Relaxed structures from a DFT study of interstitial Cr in InAl3As4 (P-43m)

They can include metastable forms and reference structures, such as a clean host or a free molecule. Learned potentials proposed many of the starting structures, and made any amorphous part.

A periodic cell (Al18As24CrIn6, charge +4, atomic moments summing to 2.1 μB), relaxed in r2SCAN:
49
Lattice="-5.7807 -5.7807 5.7807 -5.7807 5.7807 5.7807 -5.7807 0 -11.5614" pbc="T T T"
As -7.279 1.45 -7.314
Al -8.684 -2.759 -5.796
In -5.781 -0.007 -5.769
Al -8.682 2.738 -5.795
As -10.028 -4.337 -4.323
As -7.269 -1.509 -4.275
As -10.086 1.448 -4.276
Al -11.483 2.939 -2.955
Al -11.66 -2.842 -2.859
Al -8.64 -0.003 -2.913
Al -2.933 -0.018 -2.906
Al -5.685 2.822 -2.834
As -10 -1.573 -1.578
As -7.267 -4.277 -1.5
As -15.809 -1.489 -1.486
As -4.291 -1.505 -1.517
As -13.121 1.452 -1.486
As -7.3 1.526 -1.533
As -10.075 4.246 -1.47
Al -8.643 -2.906 0.001
Cr -14.46 -0.022 -0.02
In -11.358 -0.03 -0.029
In -5.791 -0.002 -0.02
In -0.231 -0.032 -0.003
Al -8.652 2.88 0
As -10.056 -4.272 1.467
As -13.122 -1.487 1.462
As -7.286 -1.5 1.486
As -10.029 1.514 1.522
As -4.282 1.524 1.504
As -7.307 4.301 1.491
Al -5.898 2.822 2.802
Al -5.802 -2.901 2.859
Al -8.647 -0.02 2.876
Al -2.941 -0.003 2.885
Al -11.565 2.879 2.89
Al -14.461 -0.006 3.025
As -7.336 -4.265 4.229
As -4.315 -1.511 4.241
As -10.054 -1.484 4.258
As -7.308 1.509 4.284
In -5.801 -0.008 5.736
Al -8.71 -2.9 5.751
In -11.572 -0.031 5.761
Al -8.721 2.871 5.752
As -7.29 -1.529 7.222
As -10.101 1.502 7.251
As -7.363 4.208 7.329
Al -8.685 -0.003 8.506

A periodic cell (Al18As24CrIn6, charge +2, atomic moments summing to 3.3 μB), relaxed in r2SCAN with forces of up to 0.20 eV/Å left:
49
Lattice="-5.7807 -5.7807 5.7807 -5.7807 5.7807 5.7807 -5.7807 0 -11.5614" pbc="T T T"
As -7.289 1.492 -7.274
Al -8.679 -2.787 -5.787
In -5.779 0.009 -5.757
Al -8.681 2.819 -5.765
As -7.282 -1.488 -4.258
As -10.074 1.488 -4.263
As -10.068 -4.251 -4.246
Al -5.785 -2.873 -2.871
Al -11.635 -2.844 -2.852
Al -8.66 0.017 -2.883
Al -2.915 0.01 -2.881
Al -11.52 2.93 -2.915
Al -5.741 2.858 -2.837
As -7.281 -4.252 -1.483
As -10.033 -1.529 -1.533
As -4.289 -1.482 -1.494
As -13.052 1.524 -1.508
As -7.293 1.517 -1.491
As -10.069 4.269 -1.47
Al -8.663 -2.88 0.022
Cr -14.481 0.029 0.013
In -11.438 -0.004 0.011
In -5.794 0.01 0.011
In -0.157 -0.025 -0.023
Al -8.66 2.897 0.017
As -10.061 -4.259 1.504
As -13.057 -1.501 1.527
As -7.297 -1.48 1.515
As -1.547 -1.513 1.548
As -10.045 1.537 1.534
As -4.284 1.523 1.518
As -7.299 4.311 1.514
Al -5.853 2.857 2.847
Al -5.803 -2.872 2.888
Al -8.668 0.013 2.903
Al -2.921 0.021 2.908
Al -14.454 0.004 2.995
As -7.324 -4.237 4.269
As -10.063 -1.479 4.282
As -4.308 -1.484 4.269
As -7.301 1.527 4.304
Al -8.705 -2.873 5.788
In -11.57 0.004 5.782
In -5.799 0.012 5.776
Al -8.701 2.907 5.783
As -7.302 -1.494 7.272
As -10.092 1.532 7.277
Al -8.687 0.031 8.587
As -10.059 -1.499 10.055

A periodic cell (Al18As24CrIn6, atomic moments summing to 3.5 μB), relaxed in r2SCAN with forces of up to 0.12 eV/Å left:
49
Lattice="-5.7807 -5.7807 5.7807 -5.7807 5.7807 5.7807 -5.7807 0 -11.5614" pbc="T T T"
As -7.29 1.478 -7.29
Al -8.671 -2.892 -5.782
In -5.771 -0.005 -5.786
Al -8.673 2.818 -5.783
As -7.279 -1.509 -4.285
As -10.058 1.476 -4.274
As -13.068 4.263 -4.26
As -10.086 -4.25 -4.235
Al -11.615 -2.877 -2.868
Al -5.772 -2.875 -2.9
Al -8.655 -0.002 -2.893
Al -2.895 -0.006 -2.892
Al -11.508 2.902 -2.915
Al -5.738 2.865 -2.877
As -7.261 -4.257 -1.511
As -10.049 -1.52 -1.528
As -4.265 -1.505 -1.504
As -13.036 1.53 -1.547
As -7.278 1.505 -1.513
As -10.033 4.289 -1.516
Al -8.667 -2.888 -0.014
Cr -14.45 -0.026 -0.004
In -11.488 0.017 0.003
In -5.779 -0.012 -0.003
In -0.07 0.024 -0.008
Al -8.657 2.903 -0.019
As -10.042 -4.282 1.488
As -13.046 -1.551 1.516
As -7.295 -1.504 1.499
As -10.028 1.532 1.509
As -4.28 1.506 1.504
As -7.29 4.287 1.5
Al -5.786 -2.873 2.894
Al -14.423 0.027 2.905
Al -8.666 -0.006 2.885
Al -2.905 -0.003 2.885
Al -5.82 2.866 2.87
As -7.311 -4.25 4.262
As -10.051 -1.493 4.275
As -4.277 -1.508 4.279
As -7.298 1.5 4.282
As -4.295 4.234 4.259
Al -8.682 -2.877 5.792
In -11.558 -0.001 5.78
In -5.791 -0.005 5.777
Al -8.669 2.895 5.788
As -7.306 -1.493 7.29
As -10.074 1.527 7.286
Al -8.698 0.026 8.651

A periodic cell (Al18As24CrIn6, charge -2, atomic moments summing to 2.8 μB), relaxed in r2SCAN:
49
Lattice="-5.7807 -5.7807 5.7807 -5.7807 5.7807 5.7807 -5.7807 0 -11.5614" pbc="T T T"
Al -8.664 0.022 -8.658
As -7.319 1.544 -7.257
Al -8.667 -2.873 -5.786
In -11.534 0.022 -5.78
In -5.803 0.02 -5.79
Al -8.669 3.054 -5.789
As -10.059 -4.268 -4.268
As -13.034 -1.483 -4.264
As -7.286 -1.493 -4.274
As -10.023 1.547 -4.31
Al -11.582 -2.893 -2.863
Al -8.674 0.027 -2.909
Al -2.881 0.005 -2.902
Al -11.538 2.888 -2.922
As -7.264 -4.258 -1.496
As -10.029 -1.515 -1.518
As -4.269 -1.499 -1.524
As -13.058 1.515 -1.521
As -7.276 1.498 -1.499
As -10.084 4.294 -1.521
Al -8.654 -2.883 0.003
Cr -14.446 -0.142 -0.019
In -11.547 -0.088 0.037
In -5.777 -0.019 -0.005
Al -8.713 2.886 -0.046
As -7.35 4.279 1.442
As -10.042 -4.277 1.498
As -7.288 -1.494 1.519
As -1.527 -1.515 1.51
As -10.062 1.499 1.491
As -4.281 1.497 1.496
As -12.983 -1.559 1.697
Al -5.877 2.872 2.804
Al -5.783 -2.884 2.902
Al -14.42 0.002 2.917
Al -8.679 0.006 2.896
Al -11.559 2.895 2.875
Al -11.465 -2.905 2.971
As -4.367 4.229 4.079
As -7.284 -4.279 4.284
As -9.987 -1.502 4.336
As -4.271 -1.495 4.269
As -7.3 1.502 4.278
In -5.798 5.703 5.736
Al -8.627 -2.891 5.825
In -11.558 -0.015 5.778
Al -8.685 2.896 5.775
As -10.077 1.526 7.274
Al -8.701 0 8.638

A periodic cell (Al18As24CrIn6, charge -2, atomic moments summing to 3.5 μB), relaxed in r2SCAN:
49
Lattice="-5.7807 -5.7807 5.7807 -5.7807 5.7807 5.7807 -5.7807 0 -11.5614" pbc="T T T"
Al -8.67 -0.002 -8.663
As -7.289 1.497 -7.276
Al -8.669 -2.852 -5.785
In -11.567 -0.02 -5.771
In -5.772 -0.02 -5.801
Al -8.67 2.888 -5.784
As -7.277 -1.496 -4.273
As -10.052 1.496 -4.29
As -10.101 -4.209 -4.249
Al -11.624 -2.832 -2.858
Al -14.466 0.016 -2.865
Al -8.672 -0.001 -2.901
Al -2.875 0.007 -2.894
Al -5.711 2.818 -2.851
Al -11.5 2.945 -2.927
As -7.274 -4.264 -1.519
As -10.044 -1.512 -1.516
As -4.259 -1.505 -1.512
As -7.285 1.494 -1.501
As -13.018 1.568 -1.538
As -10.017 4.298 -1.525
Al -8.658 -2.899 -0.006
Cr -14.449 -0.027 -0.004
In -11.508 -0.015 0.005
In -5.775 -0.002 -0.012
In -0.047 -0.012 -0.012
Al -8.656 2.892 -0.011
As -10.03 -4.3 1.486
As -7.292 -1.498 1.498
As -1.515 -1.508 1.511
As -10.044 1.526 1.503
As -4.28 1.49 1.497
As -7.285 4.277 1.488
As -13.018 -1.569 1.558
Al -5.849 2.818 2.845
Al -5.797 -2.887 2.886
Al -14.438 0.018 2.861
Al -8.679 0.008 2.884
Al -11.548 2.895 2.889
As -4.323 4.21 4.218
As -7.3 -4.257 4.277
As -10.048 -1.505 4.281
As -4.283 -1.5 4.266
As -7.311 1.482 4.291
Al -8.686 -2.89 5.789
In -11.556 0.017 5.774
Al -8.681 2.881 5.785
As -7.325 -1.479 7.299
As -10.069 1.518 7.298

A periodic cell (Al18As24CrIn6, charge -1, atomic moments summing to 3.3 μB), relaxed in r2SCAN:
49
Lattice="-5.7807 -5.7807 5.7807 -5.7807 5.7807 5.7807 -5.7807 0 -11.5614" pbc="T T T"
As -7.286 1.486 -7.282
Al -8.669 -2.855 -5.784
In -5.769 -0.017 -5.793
Al -8.671 2.857 -5.784
As -7.272 -1.501 -4.275
As -10.057 1.487 -4.283
As -10.09 -4.234 -4.246
Al -11.612 -2.865 -2.869
Al -8.659 0.001 -2.899
Al -2.888 0.002 -2.896
Al -11.512 2.917 -2.918
Al -5.733 2.855 -2.876
As -7.268 -4.265 -1.514
As -10.038 -1.521 -1.528
As -4.263 -1.501 -1.506
As -13.029 1.548 -1.539
As -7.279 1.502 -1.509
As -10.03 4.281 -1.515
Al -8.66 -2.894 -0.011
Cr -14.449 0.008 -0.006
In -11.488 -0.012 -0.006
In -5.778 -0.007 -0.008
In -0.069 -0.008 -0.006
Al -8.655 2.895 -0.012
As -10.04 -4.287 1.484
As -13.036 -1.544 1.537
As -7.293 -1.496 1.499
As -1.52 -1.517 1.52
As -10.038 1.52 1.501
As -4.285 1.5 1.504
As -7.285 4.288 1.496
Al -5.794 -2.883 2.89
Al -14.438 0.015 2.895
Al -8.671 0.003 2.889
Al -2.901 0.001 2.894
Al -11.548 2.897 2.885
Al -5.83 2.855 2.87
As -4.304 4.233 4.237
As -7.307 -4.26 4.274
As -10.051 -1.497 4.275
As -4.285 -1.504 4.267
As -7.3 1.492 4.293
Al -8.686 -2.886 5.79
In -11.556 0.006 5.776
In -5.786 -0.016 5.783
Al -8.679 2.886 5.788
As -7.308 -1.497 7.288
As -10.072 1.517 7.294
Al -8.681 0.012 8.664

A periodic cell (Al18As24CrIn6, charge +1, atomic moments summing to 3.8 μB), relaxed in r2SCAN:
49
Lattice="-5.7807 -5.7807 5.7807 -5.7807 5.7807 5.7807 -5.7807 0 -11.5614" pbc="T T T"
As -7.297 1.5 -7.277
Al -8.681 -2.835 -5.771
In -5.785 0.011 -5.768
Al -8.682 2.858 -5.772
As -7.284 -1.493 -4.263
As -10.069 1.5 -4.267
As -10.096 -4.237 -4.241
Al -5.785 -2.875 -2.88
Al -8.665 0.015 -2.888
Al -2.909 0.008 -2.882
Al -11.525 2.934 -2.911
Al -11.623 -2.845 -2.85
Al -5.741 2.867 -2.85
As -7.282 -4.253 -1.494
As -10.039 -1.512 -1.519
As -4.286 -1.492 -1.496
As -13.049 1.54 -1.52
As -7.295 1.52 -1.499
As -10.058 4.288 -1.487
Al -8.667 -2.88 0.013
Cr -14.466 0.003 0.011
In -11.477 0.009 0.01
In -5.79 0.01 0.006
In -0.106 0.013 0.009
Al -8.667 2.904 0.008
As -10.055 -4.267 1.502
As -13.049 -1.521 1.542
As -7.294 -1.49 1.512
As -1.542 -1.511 1.538
As -10.043 1.534 1.529
As -4.29 1.519 1.519
As -7.301 4.3 1.509
Al -5.8 -2.875 2.899
Al -14.455 0.021 2.942
Al -8.673 0.008 2.898
Al -2.919 0.014 2.906
Al -5.843 2.869 2.869
As -7.323 -4.246 4.272
As -10.061 -1.483 4.287
As -4.297 -1.495 4.28
As -7.31 1.514 4.296
As -4.315 4.261 4.258
Al -8.699 -2.876 5.795
In -11.571 0.012 5.787
In -5.795 0.011 5.781
Al -8.697 2.9 5.789
As -7.305 -1.489 7.284
As -10.084 1.528 7.294
Al -8.691 0.021 8.637

A periodic cell (Al18As24CrIn6, charge +3, atomic moments summing to 2.6 μB), relaxed in r2SCAN with forces of up to 0.10 eV/Å left:
49
Lattice="-5.7807 -5.7807 5.7807 -5.7807 5.7807 5.7807 -5.7807 0 -11.5614" pbc="T T T"
As -7.297 -1.502 -10.02
As -7.337 1.485 -7.258
Al -8.693 -2.89 -5.9
In -5.674 0.069 -5.884
Al -8.704 2.886 -5.769
As -10.097 -4.278 -4.29
As -7.244 -1.487 -4.306
As -10.088 1.501 -4.294
Al -11.711 -2.9 -2.909
Cr -8.666 -2.873 -2.891
Al -2.874 0.009 -2.876
Al -8.672 0.096 -2.893
Al -11.562 2.885 -2.908
Al -5.795 2.886 -2.87
As -7.254 -4.28 -1.478
As -15.812 -1.511 -1.522
As -10.11 -1.492 -1.469
As -4.238 -1.483 -1.48
As -13.062 1.496 -1.536
As -7.265 1.5 -1.482
As -10.052 4.227 -1.504
In -5.762 -0.005 0.01
Al -8.643 2.884 0
Al -8.656 -2.895 0.119
In -11.657 0.066 0.084
As -10.076 -4.288 1.542
As -13.071 -1.542 1.502
As -7.265 -1.481 1.521
As -10.018 1.486 1.486
As -4.284 1.513 1.5
As -7.306 4.281 1.513
Al -5.785 -2.886 2.888
Al -14.455 -0.096 2.89
Al -8.646 0.008 2.903
Al -2.921 0.01 2.877
Al -11.417 2.888 2.908
Al -5.785 2.881 2.887
As -10.04 -1.516 4.236
As -7.287 -4.243 4.277
As -4.301 -1.484 4.254
As -7.284 1.514 4.279
In -5.9 5.653 5.659
Al -8.693 -2.896 5.785
In -5.801 -0.003 5.762
Al -8.647 2.89 5.781
In -11.428 -0.124 5.885
As -7.322 -1.481 7.258
As -10.055 1.541 7.287
Al -8.687 0.008 8.654

A periodic cell (Al18As24CrIn6, charge +3, atomic moments summing to 2.7 μB), relaxed in r2SCAN:
49
Lattice="-5.7807 -5.7807 5.7807 -5.7807 5.7807 5.7807 -5.7807 0 -11.5614" pbc="T T T"
As -7.258 -1.473 -10.048
Al -8.646 0.015 -8.651
As -10.05 -1.488 -7.187
As -7.319 1.467 -7.2
Al -8.523 -2.985 -5.9
In -5.722 0.012 -5.781
Al -8.648 2.919 -5.757
As -10.032 -4.184 -4.28
As -12.944 -1.49 -4.271
As -7.321 -1.475 -4.266
Cr -10.056 -1.434 -4.314
As -10.02 1.433 -4.266
Al -14.423 0.018 -2.892
Al -2.881 0.031 -2.904
Al -11.528 2.919 -2.908
Al -11.641 -2.984 -2.755
Al -8.494 0.163 -2.751
As -9.992 -1.481 -1.565
As -12.964 1.467 -1.569
As -7.235 -4.273 -1.48
As -15.795 -1.475 -1.483
As -4.287 -1.453 -1.531
As -10.026 4.299 -1.531
As -7.168 1.62 -1.412
Al -8.589 -2.901 0.004
In -11.536 -0.002 0.006
In -5.713 0.03 0.04
Al -8.648 2.955 0.021
As -10.043 -4.232 1.497
As -13.048 -1.483 1.517
As -7.252 -1.461 1.51
As -10.057 1.544 1.472
As -4.218 1.549 1.545
As -7.261 4.34 1.503
Al -5.79 -2.897 2.908
Al -11.496 -2.823 2.903
Al -14.391 0.05 2.92
Al -8.681 0.026 2.856
Al -11.557 2.877 2.921
Al -5.74 2.97 2.864
As -7.365 1.652 4.176
As -7.283 -4.265 4.265
As -9.989 -1.459 4.306
In -5.938 0.192 5.618
In -5.79 -5.742 5.748
Al -8.618 -2.895 5.769
In -11.506 0.024 5.802
Al -8.696 2.971 5.787
As -10.012 1.549 7.308

A periodic cell (Al18As24CrIn6, charge +3, atomic moments summing to 2.7 μB), relaxed in r2SCAN with forces of up to 0.12 eV/Å left:
49
Lattice="-5.7807 -5.7807 5.7807 -5.7807 5.7807 5.7807 -5.7807 0 -11.5614" pbc="T T T"
As -7.309 -1.507 -10.026
Al -8.633 0.03 -8.626
As -9.974 -1.422 -7.161
As -7.25 1.514 -7.219
As -10.025 4.238 -7.234
In -5.776 -0.069 -5.777
Al -8.639 -2.901 -5.714
In -11.566 0.034 -5.718
Al -8.647 2.877 -5.723
In -11.492 5.709 -5.72
As -10.048 -4.272 -4.225
As -7.267 -1.507 -4.196
As -10.051 1.522 -4.237
Al -11.59 -2.898 -2.877
Al -8.665 0.03 -2.865
Al -11.582 2.873 -2.871
Al -5.792 2.868 -2.86
Al -14.474 -0.046 -2.834
Al -3.001 -0.132 -2.722
As -10.141 -1.42 -1.54
As -13.108 1.514 -1.497
As -10.075 4.236 -1.485
As -7.324 -4.29 -1.375
As -4.341 -1.585 -1.394
As -7.282 1.502 -1.44
Al -8.817 -2.768 -0.091
In -11.607 0.042 0.032
In -5.763 0.015 0.044
Al -8.698 2.911 0.023
As -9.994 -4.308 1.53
Cr -7.254 -4.313 1.514
As -7.273 -1.583 1.533
As -10.055 1.501 1.542
As -7.287 4.36 1.549
As -13.045 -1.498 1.554
As -4.274 1.505 1.55
Al -14.487 -0.049 2.944
Al -8.659 0.006 2.907
Al -11.57 2.86 2.941
Al -5.756 2.911 2.954
Al -5.638 -2.768 3.068
As -9.96 -1.601 4.219
As -7.237 -4.307 4.263
As -7.287 1.504 4.296
In -11.405 -0.161 5.661
Al -8.653 -2.918 5.821
Al -8.668 2.865 5.827
As -7.301 -1.502 7.294
As -10.142 1.49 7.341

A periodic cell (Al18As24CrIn6, charge +2, atomic moments summing to 3.3 μB), relaxed in r2SCAN:
49
Lattice="-5.7807 -5.7807 5.7807 -5.7807 5.7807 5.7807 -5.7807 0 -11.5614" pbc="T T T"
As -7.277 1.416 -7.337
As -10.118 4.242 -7.174
Al -8.726 -2.932 -5.75
In -5.813 -0.052 -5.787
Al -8.563 2.781 -5.848
As -10.093 -4.413 -4.262
As -7.335 -1.529 -4.275
As -10.101 1.547 -4.272
Cr -10.157 4.308 -4.307
Al -11.586 -2.932 -2.895
Al -5.787 -2.878 -2.895
Al -8.676 0.009 -2.872
Al -2.962 -0.032 -2.922
Al -5.786 2.843 -2.872
Al -11.741 2.782 -2.786
As -10.065 4.248 -1.564
As -10.072 -1.536 -1.541
As -4.3 -1.511 -1.487
As -7.288 1.478 -1.501
As -7.235 -4.234 -1.437
As -13.15 1.414 -1.416
In -0.262 0.099 -0.121
Al -8.701 -2.886 0.008
In -11.528 -0.04 0.003
In -5.805 -0.017 0.015
Al -8.659 2.842 -0.011
As -10.1 -4.301 1.466
As -13.055 -1.534 1.506
As -7.326 -1.499 1.504
As -1.569 -1.533 1.526
As -10.08 1.506 1.496
As -4.327 1.503 1.535
As -7.319 4.259 1.515
Al -5.821 -2.871 2.881
Al -8.713 -0.011 2.888
Al -2.982 -0.033 2.909
Al -5.853 2.85 2.93
Al -14.312 0.056 2.989
As -7.436 -4.194 4.2
As -10.101 -1.504 4.273
As -4.332 -1.533 4.327
As -7.357 1.482 4.292
Al -8.754 -2.864 5.816
In -11.568 -0.031 5.821
In -5.861 0.001 5.783
Al -8.735 2.844 5.791
As -7.322 -1.525 7.321
As -10.092 1.481 7.339
Al -8.726 -0.041 8.716

A periodic cell (Al18As24CrIn6, charge +1, atomic moments summing to 3.8 μB), relaxed in r2SCAN with forces of up to 0.10 eV/Å left:
49
Lattice="-5.7807 -5.7807 5.7807 -5.7807 5.7807 5.7807 -5.7807 0 -11.5614" pbc="T T T"
As -7.196 1.406 -7.238
Al -8.642 -2.916 -5.809
Al -8.642 2.881 -5.769
In -5.671 -0.115 -5.726
As -10.016 -4.29 -4.293
As -7.276 -1.542 -4.288
As -10.032 1.49 -4.292
Cr -14.412 -2.909 -2.908
Al -11.503 -2.902 -2.907
Al -8.652 -0.022 -2.92
Al -2.867 -0.024 -2.92
Al -11.545 2.866 -2.911
As -4.243 -1.545 -1.553
As -7.266 -4.298 -1.529
As -10.026 -1.516 -1.523
As -13.037 1.485 -1.524
As -7.272 1.491 -1.548
As -10.016 4.236 -1.548
In -5.838 -0.109 -0.114
Al -8.653 -2.921 -0.032
In -11.532 -0.02 -0.028
Al -8.646 2.859 -0.027
As -4.322 1.418 1.411
As -10.025 -4.289 1.49
As -13.033 -1.511 1.48
As -7.281 -1.54 1.485
As -10.034 1.482 1.469
As -7.273 4.268 1.459
Al -11.543 -2.91 2.858
Al -5.762 -2.914 2.853
Al -2.87 -0.062 2.86
Al -14.421 -0.021 2.869
Al -8.662 -0.023 2.852
Al -11.541 2.847 2.86
Al -5.807 2.879 2.85
As -7.271 -4.292 4.236
As -4.25 -1.55 4.242
As -10.049 -1.516 4.237
As -7.288 1.488 4.236
As -4.328 4.319 4.311
Al -8.661 -2.901 5.71
In -11.545 -0.019 5.744
In -5.682 0.059 5.665
In -5.834 -5.723 5.834
Al -8.661 2.864 5.752
As -7.196 -1.456 7.184
As -10.048 1.486 7.248
As -7.27 4.233 7.257
Al -8.652 0.02 8.641

A periodic cell (Al18As24CrIn6, atomic moments summing to 3.5 μB), relaxed in r2SCAN:
49
Lattice="-5.7807 -5.7807 5.7807 -5.7807 5.7807 5.7807 -5.7807 0 -11.5614" pbc="T T T"
As -7.33 1.482 -7.294
In -5.738 0.032 -5.86
Al -8.722 -2.902 -5.798
Al -8.716 2.849 -5.777
As -10.143 -4.385 -4.321
As -7.245 -1.47 -4.347
As -10.093 1.469 -4.27
Al -11.621 -2.903 -2.903
Cr -8.688 -2.92 -2.875
Al -5.793 -2.892 -2.867
Al -8.701 -0.035 -2.879
Al -2.934 -0.027 -2.894
Al -11.6 2.851 -2.893
Al -5.814 2.858 -2.877
As -4.299 -1.52 -1.486
As -13.111 1.484 -1.5
As -7.316 1.473 -1.494
As -10.091 4.21 -1.502
As -10.168 -1.475 -1.425
Al -8.686 -2.888 0.028
In -5.81 -0.022 0.004
Al -8.699 2.858 0.009
In -11.672 0.029 0.087
As -10.082 -4.293 1.51
As -13.106 -1.569 1.512
As -7.305 -1.514 1.518
As -10.084 1.484 1.524
As -4.306 1.475 1.51
As -7.33 4.23 1.528
Al -5.816 -2.919 2.9
Al -14.48 -0.101 2.903
Al -8.707 -0.028 2.897
Al -2.928 -0.026 2.896
Al -5.817 2.833 2.899
As -7.334 -4.295 4.265
As -10.072 -1.554 4.271
As -4.323 -1.518 4.279
As -13.043 1.384 4.342
As -7.331 1.475 4.287
As -4.301 4.226 4.267
In -5.888 5.68 5.712
Al -8.699 -2.934 5.794
In -5.82 -0.014 5.783
Al -8.711 2.848 5.789
In -11.516 -0.114 5.864
As -7.325 -1.518 7.278
As -10.081 1.485 7.315
As -7.334 4.231 7.302
Al -8.699 -0.026 8.688

A periodic cell (Al18As24CrIn6, charge -1, atomic moments summing to 3.2 μB), relaxed in r2SCAN with forces of up to 0.15 eV/Å left:
49
Lattice="-5.7807 -5.7807 5.7807 -5.7807 5.7807 5.7807 -5.7807 0 -11.5614" pbc="T T T"
As -7.338 1.512 -7.268
In -5.731 0.061 -5.852
Al -8.712 -2.889 -5.752
Al -8.714 2.876 -5.745
As -10.189 -4.346 -4.319
As -7.254 -1.416 -4.322
As -10.108 1.502 -4.253
Al -11.624 -2.885 -2.878
Cr -8.665 -2.943 -2.897
Al -5.83 -2.896 -2.859
Al -8.701 0.026 -2.869
Al -2.935 0.002 -2.871
Al -11.604 2.877 -2.864
Al -5.829 2.875 -2.862
As -4.308 -1.505 -1.485
As -13.114 1.509 -1.474
As -7.315 1.503 -1.463
As -10.074 4.246 -1.504
As -7.258 -4.361 -1.375
As -10.142 -1.457 -1.435
Al -8.695 -2.889 0.047
In -5.803 -0.005 0.021
Al -8.707 2.881 0.026
In -11.658 0.049 0.096
As -10.092 -4.269 1.536
As -13.113 -1.531 1.537
As -7.313 -1.489 1.532
As -1.562 -1.522 1.545
As -10.087 1.51 1.546
As -4.309 1.505 1.525
As -7.334 4.259 1.547
Al -5.819 -2.88 2.917
Al -14.478 -0.009 2.907
Al -8.699 0.005 2.914
Al -2.933 0.003 2.914
Al -5.821 2.868 2.915
As -7.333 -4.268 4.284
As -10.068 -1.531 4.277
As -4.309 -1.499 4.298
As -7.324 1.501 4.31
As -4.293 4.252 4.279
In -5.893 5.685 5.721
Al -8.698 -2.898 5.809
In -5.814 -0.005 5.799
Al -8.716 2.885 5.801
In -11.503 -0.098 5.882
As -7.333 -1.487 7.304
As -10.086 1.521 7.33
Al -8.704 0.01 8.699

A periodic cell (Al18As24CrIn6, charge +3, atomic moments summing to 2.7 μB), relaxed in r2SCAN:
49
Lattice="-5.7807 -5.7807 5.7807 -5.7807 5.7807 5.7807 -5.7807 0 -11.5614" pbc="T T T"
As -7.337 1.505 -7.286
Al -8.747 -2.819 -5.761
In -5.843 0.029 -5.802
Al -8.668 2.877 -5.782
In -11.558 -5.766 -5.747
In -11.542 0.019 -5.725
As -13.081 -1.475 -4.256
As -7.307 -1.485 -4.254
As -10.065 -4.243 -4.241
As -10.047 1.539 -4.223
Al -11.622 -2.907 -2.856
Al -5.799 -2.875 -2.891
Al -8.697 0.002 -2.855
Al -11.572 2.961 -2.905
Al -2.877 0.04 -2.848
Al -5.905 2.783 -2.746
As -13.199 1.645 -1.595
As -15.822 -1.47 -1.463
As -4.296 -1.492 -1.52
As -10.064 4.292 -1.466
As -10.102 -1.496 -1.389
As -7.364 1.454 -1.41
Al -8.575 -2.998 -0.109
In -11.774 0.191 -0.147
In -5.771 0.003 0.015
Al -8.694 2.902 0.036
As -10.081 -4.197 1.511
As -12.992 -1.501 1.523
As -7.368 -1.49 1.525
As -1.532 -1.455 1.513
Cr -10.114 -1.434 1.472
As -10.07 1.419 1.529
As -4.31 1.539 1.511
As -7.317 4.288 1.529
Al -5.823 -2.916 2.931
Al -14.475 0.004 2.901
Al -2.932 0.017 2.888
Al -5.766 2.946 2.916
Al -8.536 0.139 3.044
As -10.042 -1.494 4.228
As -13.016 1.45 4.225
As -7.283 -4.283 4.312
As -4.338 -1.465 4.263
As -7.218 1.606 4.38
Al -8.637 -2.913 5.797
In -11.582 -0.014 5.801
Al -8.7 2.942 5.81
As -10.103 1.531 7.267
Al -8.73 0.012 8.65

A periodic cell (Al18As24CrIn6, charge +3, atomic moments summing to 2.7 μB), relaxed in r2SCAN with forces of up to 0.13 eV/Å left:
49
Lattice="-5.7807 -5.7807 5.7807 -5.7807 5.7807 5.7807 -5.7807 0 -11.5614" pbc="T T T"
Al -8.543 -0.13 -8.793
As -10.033 -1.429 -7.287
As -7.333 1.474 -7.26
As -10.049 4.192 -7.269
Cr -10.072 1.466 -7.246
Al -8.625 -2.874 -5.758
In -5.766 -0.072 -5.745
In -11.689 -0.173 -5.613
Al -8.508 3.012 -5.644
As -10.003 1.489 -4.357
As -10.045 -4.279 -4.294
As -7.247 -1.545 -4.251
As -12.982 4.201 -4.341
As -13.145 -1.601 -4.172
Al -11.536 -2.916 -2.874
Al -14.444 0.007 -2.861
Al -8.616 -0.05 -2.898
Al -2.911 0.03 -2.891
Al -11.537 2.86 -2.894
As -7.274 -4.261 -1.496
As -10.059 -1.504 -1.512
As -4.232 -1.513 -1.494
As -13.05 1.496 -1.494
As -7.275 1.505 -1.508
As -10.054 4.268 -1.538
Al -8.679 -2.906 -0.014
In -5.823 -0.075 -0.017
In -11.496 0.034 0.011
Al -8.683 2.877 -0.021
As -7.349 4.359 1.426
As -10.077 -4.269 1.486
As -7.299 -1.542 1.494
As -9.996 1.51 1.544
As -12.968 -1.418 1.588
As -4.309 1.473 1.566
Al -5.912 3.007 2.76
Al -11.519 -2.898 2.922
Al -5.79 -2.872 2.868
Al -14.444 0.03 2.913
Al -8.629 -0.048 2.879
Al -11.525 2.869 2.916
As -7.269 -4.276 4.277
As -10.018 -1.507 4.313
As -7.178 1.486 4.273
In -5.774 -5.771 5.775
Al -8.67 -2.92 5.789
In -11.536 0.03 5.759
Al -8.654 2.865 5.781
As -10.037 1.5 7.311
